## Mo(cyclo[CCHCHCHCHCH])(CO)3 adsorbed on Mo(110) precovered with 11.4 O per nm², surface cell area 1.75 nm²
rev-vdW-DF2 results
remark: this method missed its lab check on clean surfaces; the layer has a lower arrangement that the search missed
formation energy referenced to solid Mo and gas-phase CH4, H2O and H2: 11.52 eV
change in adsorbate binding energy from the clean surface (positive = weakened, negative = strengthened): 4.06 eV

## aqueous-phase F⁻ attack that cleaves the Si–N bond of the SiN_x model cluster Si(NH2)F2-NH2, associative pathway, 3 additional explicit waters, etchant concentration 1 mol/L
ωB97M-V/SMD//B3LYP-D4 results
remark: this method missed its lab check
Gibbs energy of the seventh transition state relative to the separated reactants (Si-N breaks, 25 °C): 2.4 kJ/mol
ΔG of the product complex vs. separated reactants (25 °C): -65.3 kJ mol⁻¹

## 4H-SiC, N at an interstitial site paired with H at an interstitial site (N_i–H_i), 4H polytype, charge +1, Cs symmetry, local vibrational mode: the 5th highest of 5, in a phonon gap
r2SCAN meta-GGA results
remark: its lab check passed, but had no case like this
ω_harm: 653 cm⁻¹
harmonic LVM frequency (defect nitrogen as ¹⁵N instead of ¹⁴N): 651 cm⁻¹
harmonic LVM frequency ω with ¹³C instead of ¹²C at one C neighbor 1.09 Å from the defect H atom: 645 cm⁻¹

## α-cristobalite SiO2(101) with 4.9 single silanols per nm², band of the symmetric C-H stretch of CH3 bonded to C (6 modes per cell) at the reacting site after the step O-H* + Mo(NtBu)2(NMe2)2 → O-Mo(NtBu)2(NMe2)* + HNMe2, 1.6 nm² cell
r2SCAN+rVV10 results
remark: such values missed their lab check in r2SCAN+rVV10; the product may have lower forms
intensity-weighted mean harmonic frequency: 3017 cm⁻¹
Morse estimate of the anharmonic vibrational wave number: 2889 cm⁻¹
harmonic freq. (deuterated, H → D): 2167 cm⁻¹

## monoclinic ZrO2, N at an interstitial site (N_i), charge -2, spin 1/2, about C1 symmetry, nucleus: O with 3 Zr at 2.05 to 2.19 Å and 1 N at 2.20 Å, 2.2 Å from the atom with the most spin
PBEsol on HSE06 geometries results
remark: this charge is never the stable one
isotropic part of the ¹⁷O hyperfine tensor: -32.0 MHz
anisotropic part b of the ¹⁷O hyperfine interaction (A∥ = a_iso + 2b): -31.4 MHz
oxygen-17 quadrupole coupling constant (QCC): 1.12 MHz
atomic spin population (Voronoi partitioning): 0.193 electrons

## H2SO4-assisted hydrolysis of the Si–O bond in the SiO2 cluster model Si(OSiH3)2(OH)-OSiH3 in aqueous solution, 3 additional explicit water molecules, 1 M preassociated etchant, alternative associative pathway, not the lowest path found
r2SCAN-D4/SMD//B3LYP-D4 results
remark: this method missed its lab check
activation free energy at 25 °C (largest rise from the reactants or any earlier minimum): 75.6 kJ mol⁻¹

## unsupported 6-cation-layer (001) slab cleaved from ferroelectric o-HfO2 (Pca21), polar c axis, 1×2 supercell, 1 F⁻ adsorbed on the positive surface and as many O replaced by F on the negative surface per 52 Å² cell
HSE06 on r2SCAN+rVV10 geometries results
remark: not checked against measurements; the k-mesh can miss a band edge
electron affinity from the bulk CBM at the positive polar surface: 2.93 eV
electron affinity (EA) based on the bulk conduction band edge, on the face with negative polarisation charge: 3.15 eV

## reaction of WOCl4 with HCOOH to form WO(HCOO)Cl3 and HCl in the gas phase
PBE0-D3(BJ)//ωB97X-D3(BJ) results
remark: the same calculation in ωB97M-V missed its lab check on activation energies; the saddle lies below the separated products
enthalpy of activation at 298 K (singlet pathway, from separated reactants): -4.2 kJ mol⁻¹

## amorphous InGaZnO4 of low density (5.24 g/cm³), O atom (bonded to 2 In, 1 Ga and 1 Zn; 3.73 Å from the defect) at an O vacancy holding two H (charge +2; as one H on metal and a hydroxyl; the missing O was bonded to 2 Ga and 2 Zn; nearest metals Ga at 1.8 Å, Ga at 1.9 Å, Zn at 2.6 Å, Zn at 3.4 Å and Zn at 3.6 Å)
r2SCAN meta-GGA results
remark: not checked against measurements; a learned potential made the glass; includes a lasting rearrangement of the glass; without the cell's charged background, about 0.2 eV higher per unit of positive charge; with the core hole its sign may differ
O 1s binding energy shift in the initial-state approximation, relative to the O mean in the pristine film: -0.28 eV
ΔEB(O 1s, initial state) with respect to the same site in the defect-free cell: 0.25 eV

## gaseous Ir(N2), name: (dinitrogen)iridium
CCSD(T)//ωB97X-D3(BJ) results
remark: not checked against measurements
ionisation energy (vertical): 8.35 eV
IE_ad: 8.30 eV
vertical electron affinity (VEA): 1.23 eV

## second transition state in the aqueous cleavage of the Si-N bond of Si(NH2)2(OH)-NHSiH3 (a cluster model of silicon nitride) by water (helped by H2PO4⁻), 3 further explicit waters, etchant at 1 mol/L, associative path; at this point: 2 H transfers
ωB97M-V/SMD//B3LYP-D4 results
Wiberg bond order (WBO) of the silicon–nitrogen bond to the leaving group: 0.78
central Si atomic charge (IAO): 1.78 e
IAO partial charge of the leaving nitrogen atom: -1.18 e

## diamond cubic Si [Fd-3m], C on Si's site next to interstitial H, charge +1, C3v symmetry, local vibrational mode: the 2nd highest of 4, a bend or wag of H across its bond to C, 2-fold degenerate
PBEsol at r2SCAN's lattice results
vibrational wavenumber in the harmonic approximation using a cell with 64 sites: 846 cm⁻¹

## adsorbed CH3NHCH2 on Cu(111)
optB88-vdW//rev-vdW-DF2 results
remark: the same calculation in rev-vdW-DF2 missed its lab check
formation energy E_f with respect to gaseous CH4, NH3 and H2: 2.02 eV

## Ru(0001) (clean surface), reaction Ru(dmbd)(CO)3 → C9H9O3Ru* + H* (by C-H scission; Ru(dmbd)(CO)3 = tricarbonyl(2,3-dimethylbutadiene)ruthenium) at a full inhibitor layer of acetic acid (bound by AcOH → C2H3O2* + ½ H2; 7.6 per nm²), 1.57 nm² surface unit cell, gas-phase pressure of 10 Pa
transition-state theory on optB88-vdW//r2SCAN+rVV10 results
remark: not checked against measurements; from a constrained structure, not a true saddle; the final products' energy is unknown; the inhibitors move aside, over an unknown barrier; with estimated vibrations
lg(r_net / s⁻¹) per site, competing pathways excluded, T = 150 °C: -60.4
lg(r_net / s⁻¹) per site, competing pathways excluded, T = 250 °C: -49.4
lg(r_net / s⁻¹) per site, competing pathways excluded, T = 350 °C: -41.9

## bulk crystalline LaF3 [P-3c1], etch reaction LaF3(s) + 3 CH3OH(g) → La(OCH3)3(g) + 3 HF(g)
HSE06-D3(BJ)//r2SCAN+rVV10 results
remark: only r2SCAN+rVV10 has a lab check's verdict
total reaction energy per atom removed: 6.26 eV

## Hf0.5Zr0.5O2 in the orthorhombic Pbcn structure with 12.5% Sc and 12.5% Nb substitution on the cation sublattice, cell and ions relaxed to zero stress, single Hf12Zr12Sc4Nb4O64 SQS cell
DFT-LDA results
remark: not checked against measurements
min(apc, bpc, cpc): 4.892 Å
middle pseudocubic lattice parameter: 5.124 Å
pseudocubic long-axis length: 5.605 Å

## CH2CC* + CH2* formation from CH2C(C)CH2* on the (10-11) plane of ε-TaN with a terminating N layer
r2SCAN+rVV10//rev-vdW-DF2 results
remark: the same calculation in rev-vdW-DF2 missed its lab check
reaction barrier measured from the adsorbed reactant: 1.53 eV

## substitutional F at the Ir site 4.4 Å below the Al/Ir-terminated IrAl(110) surface
rev-vdW-DF2 results
remark: this method missed its lab check on pure metals
incorporation energy of F in place of Ir (F supplied by gaseous HF minus ½ H2, displaced atom going to crystalline Ir): 2.65 eV

## zinc-blende SiGe [F-43m], Si-site Hg (HgSi), alloy with ordered site occupancy, spin-only moment 2 μ_B at charge state 0, 1 μ_B at charge state -1
HISS results
remark: the spin is unsure; the carrier changes its orbital on the way; such barriers missed their lab check, and real ones can be far lower
electron capture barrier from Marcus theory (initial charge state 0): 1.02 eV
nonradiative hole capture barrier in the Marcus approximation, charge state -1 before capture: 0.16 eV

## Si3N4 with an overlayer of SiO2, O atom (bonded to 2 Si at 1.61 Å with an angle of 143°; 5.2 Å into the amorphous SiO2 from the interface) in a stack
PBEsol ΔSCF on HSE06 geometries results
remark: atoms' shifts narrowly missed their lab check; one small model of the interface
O 1s BE shift (reference: mean peak position inside the amorphous SiO2 film): -0.09 eV
initial-state contribution to the O 1s core-level shift relative to the mean line inside the amorphous SiO2: -0.12 eV
electronic relaxation contribution to the O 1s BE shift from the average over interior oxygen atoms of the amorphous SiO2: 0.03 eV

## amorphous InGaZnO_x (In/Ga/Zn molar ratio 5/1/3), Zn atom (bonded to 4 O at 1.90 to 2.06 Å), melt-quench model no. 3, without defects
LAK on r2SCAN geometries results
remark: such values missed their lab check; a learned potential made the glass
⁶⁷Zn C_Q: 27.7 MHz

## CuCl2 (001) surface, reaction Cu(py)* + pyridine(g) → Cu(py)2* (py = pyridine) at a top Cu atom (originally bonded to 4 Cl), 1.67 nm² surface cell
rev-vdW-DF2//r2SCAN+rVV10 results
remark: not checked against measurements; a lower magnetic state may exist; a state may be metastable; its electronic state is in doubt
reaction energy ΔE for taking up the ligand: -0.77 eV

## the gas-phase dissociative ionization e⁻ + Ir(acac)(C4H6) → Ir(C4H6) + acac⁺ (rearranged) + 2 e⁻, acac: acetylacetonato, ligand: butadiene
B2GP-PLYP-D3(BJ)//ωB97X-D3(BJ) results
remark: not checked against measurements
thermodynamic threshold (T = 0 K): 13.73 eV

## breaking of the Si-O bond in a cluster model of SiO2, Si(OH)2F-OSi(OH)3, on reaction with OH⁻ in the aqueous phase, with 2 extra explicit water molecules and 1 M etchant, via an associative route other than the lowest route identified
PBE0-D3(BJ)/SMD//B3LYP-D4 results
remark: this method missed its lab check
activation free energy at 25 °C (largest rise from the reactants or any earlier minimum): 45.6 kJ mol⁻¹

## Pt3Sb [I4/mmm], r2SCAN structure
HSE06 hybrid DFT results
ballistic-limit conductance per cross-sectional area, current crossing the (001) plane: 0.0603 ×10¹⁵ S/m²
ballistic-limit conductance per cross-sectional area, current crossing the (100) plane: 0.166 ×10¹⁵ S/m²
ballistic-limit conductance per cross-sectional area, current crossing the (110) plane: 0.170 ×10¹⁵ S/m²
ballistic-limit conductance per cross-sectional area, current crossing the (101) plane: 0.163 ×10¹⁵ S/m²
ballistic-limit conductance per cross-sectional area, current crossing the (111) plane: 0.168 ×10¹⁵ S/m²

## W at the Mo(110)/TaN(0001) coincidence interface with N-terminated WC-type TaN, Γ = 1/1.05 atoms/nm², 15:14 interface supercell, twisted by 0.4°, TaN lattice strained 1.4% and -0.7%
r2SCAN meta-GGA results
remark: not checked against measurements; an idealized interface, with no sites tried inside the TaN; may not be fully relaxed; the fracture surfaces are metastable
ΔE_seg (free surface) for a solute moving from a bulk Mo substitutional site onto the TaN fracture surface, negative if bound: -0.57 eV

## amorphous TiO2 surface bearing 4.1 OH groups per nm², MoO2Cl2 adsorbed on a full inhibitor layer of (dimethylamino)trimethylsilane (bound by SiMe3(NMe2) + H* → SiC3H9* + C2H7N; 3.4 per nm²), less one molecule per cell,, 1.46 nm² supercell
r2SCAN+rVV10 results
remark: one patch of a glass that a learned potential made
minimum Cl(molecule)–Ti(surface) distance: 2.67 Å
minimum Mo(molecule)–O(surface) distance: 2.13 Å
h(Mo) of the precursor above the uppermost heavy atom of the unperturbed layer: -1.1 Å
net molecular charge in the adsorbed state (Bader partitioning): -0.08 e

## RhSn [P213], r2SCAN structure
LAK results
mean Fermi velocity vF: 3.33 ×10⁵ m/s

## AlN, N-site O paired with Al-site Mg (ON–MgAl), q = 0
r2SCAN meta-GGA results
remark: such values missed their lab check, which had only other elements
initial-state Al 2p BE shift vs. the perfect crystal (avg. of 3 atoms, 2.4 Å from defect center): 0.60 eV
ΔEB(Al 2p) w.r.t. perfect bulk (initial-state approx., 1 atom, 3.3 Å from defect center): -0.17 eV
initial-state Al 2p BE shift vs. the perfect crystal (avg. of 2 atoms, 4.0 Å from defect center): -0.23 eV

## Y3Ag3Ga8 [Immm], r²SCAN geometry, a < b < c setting
LAK + Boltzmann transport with a constant mean free path results
remark: the same calculation in r2SCAN missed its lab check
nH(295 K) from the magnitude of the mean Hall coefficient: 0.550 ×10²² cm⁻³
μH(295 K) per nm of mean free path: 3.43 cm2/V·s

## a single Pd adatom on bare TiN(100)
transition-state theory on RPBE with r2SCAN+rVV10's prefactor results
remark: the same calculation in r2SCAN+rVV10 missed its lab check on barriers; the program warned about an electronic state; only a scale, as the barrier is under 3 kT
Γ_hop per path in the easiest direction at 400 °C: 3e+10 s⁻¹

## Ga-P bond breaking by H2O in the water-solvated Ga(OH)2(H2O)-PH2 cluster model of GaP, hydrolyzed in pure water, 4 more waters included explicitly
ωB97M-V/C-PCM//B3LYP-D4 results
remark: this method missed its lab check; includes the metal's uptake of water; the metal may hold too few waters
relative Gibbs energy of the pre-reactive complex (25 °C, separated reactants as zero): -18.5 kJ mol⁻¹
Gibbs energy of the first transition state relative to the separated reactants (2 H transfers, 25 °C): 59.3 kJ/mol
G(intermediate) − G(separated reactants) at 25 °C (bond intact, no new metal-bound group other than water): 0.2 kJ mol⁻¹
ΔG of the product complex vs. separated reactants (25 °C): -15.6 kJ mol⁻¹